First-principles data

crystal, space group, system, functional, remark, result, measured
Cd5Hg3S8, P3m1, "+1.6% biaxial strain in the (11-20) plane, other dimensions held", Stillinger-Weber (force field), -, "energy relative to the unstrained cell 5.907 meV/atom; mean in-plane stress, positive in tension 2.312 GPa", -
AgAuCl5FRb2, "Fmm2, no. 42", -, PBEsol, -, energy of formation -1.21 eV per atom, -
Mg3CdSn2O6, P4mm, -, mTASK, -, computed band gap 0.96 eV, -
Fe4Ni, "I4/m, no. 87", -, PBEsol, -, lattice constant a 6.259 Å; lattice constant c 2.835 Å; density 8.435 g/cm³; mean distance to the nearest neighbour 2.428 Å, -
GeO3Ti, "P4mm, no. 99", under an applied pressure of 12 GPa, SCAN, -, computed band gap 1.85 eV, -
CoFeMn, "Pnma, no. 62", +1% uniaxial strain parallel to [010], PBEsol, -, volume 10.0 Å³ per atom, -
Co2Mo4Ta3, "P-3m1, no. 164", -, MACE-MPA-0 (machine-learned potential), -, elastic constant C44 57.94 GPa; Poisson's ratio (Hill average) 0.377; longitudinal speed of sound in a polycrystal 4.940 km/s; transverse speed of sound in a polycrystal 2.192 km/s; elastic Debye temperature 295.6 K, -
P4W5, "I4/m, no. 87", -, r²SCAN, -, energy of formation -0.35 eV per atom, -
Mo3Se4Te2, "P3m1, no. 156", under an applied pressure of 4 GPa, r2SCANh, -, computed band gap 0.93 eV, -
SnGe3, P-4m2, -, PBEsol, -, lowest optical phonon at the zone centre (negative if imaginary) 61.13 cm⁻¹, -
UNi2P2, I4/mmm, +2.25% uniaxial strain along [110], PBEsol, -, volume 13.7 Å³ per atom, -
AlGa7Se5Te3, "P3m1, no. 156", under biaxial strain of +1.5% in the (0001) plane, MN15, -, computed band gap 2.24 eV, -
Co2GeMn, "Fm-3m, no. 225", "under biaxial strain of +2% in the (111) plane, other dimensions fixed", HISS, -, net moment 2.02 μB per atom, unstrained Co2GeMn (Fm-3m): saturation moment per atom = 1.28 μB
AsIn6P5, "P31m, no. 157", applied [11-20]–[1-100] shear of +1.5%, r2SCANh, -, computed band gap 1.41 eV, -
Hg5SeTe4, "I-4m2, no. 119", -, PBEsol, -, volume 33.6 Å³ per atom, -
HgMgTe4Zn2, "Amm2, no. 38", -, HSE06, -, mean electron mass 0.09 electron masses, -
CrFe2Ru, "I4/mmm, no. 139", -, r²SCAN, doubtful, density of states within about 0.2 eV of the Fermi level 1.074 states/eV per atom; mean Fermi velocity 3.380 10⁵ m/s; spin polarisation near the Fermi level -14.54 %; largest spin moment on one atom 2.436 μB, -
FePd12Pt3, "P4/mmm, no. 123", under an applied pressure of 5 GPa, r²SCAN, -, net moment 0.52 μB per atom, -
HgNa2S2SnTe2, "Fmm2, no. 42", -, HSE06, -, volume 32.5 Å³ per atom, -
MgNb2Pt4Zn, R-3m, -, r²SCAN, -, density 13.62 g/cm³; mean distance to the nearest neighbour 2.651 Å; lattice constant a 4.518 Å; lattice constant c 21.85 Å; mean distance from the Nb site to its 8 nearest neighbours 2.759 Å, -
As2Sb2Se3Te3, "P2/m, no. 10", -, HSE06+D3(BJ), -, computed band gap 0.41 eV, -
CsH4MgRb, "Cmcm, no. 63", -, PBEsol, -, density 3.263 g/cm³; mean distance to the nearest neighbour 2.272 Å; lattice constant a 5.921 Å; lattice constant b 14.35 Å; lattice constant c 5.912 Å; mean distance from the Mg site to its 6 nearest neighbours 2.048 Å, -
Rh3Ru5, P2/m, at 4 GPa, r²SCAN, -, density of states within about 0.2 eV of the Fermi level 0.936 states/eV per atom, -
Bi5S4SbTe5, "P3m1, no. 156", -, PET-OMat-S+D3(BJ) (machine-learned potential), -, shear modulus (Hill average) 18.09 GPa; Young's modulus (Hill average) 46.93 GPa; elastic constant C11 71.61 GPa; elastic constant C12 27.82 GPa; elastic constant C13 27.50 GPa; elastic constant C33 46.29 GPa, -